First-principles data

Calculations on Pb2HgI6 (space group P3m1, trigonal) with HSE06@PBE yield a calculated band gap of 1.93 eV. Calculations on rock-salt aluminium nitride (biaxially strained by -1% in the (111) plane) with DFT-r2SCAN yield a calculated band gap of 5.62 eV. In experiments on unstrained AlN (P63mc), the band gap is 6.02 eV (298 K, direct). With HSE06@PBE, we obtain for β-Ge3N4 (space group P63/m) a calculated band gap of 3.13 eV. With DFT-PBE, we obtain for ordered Mg0.5Cd0.5S0.5Se0.5 (space group P3m1, trigonal) a calculated band gap of 1.37 eV.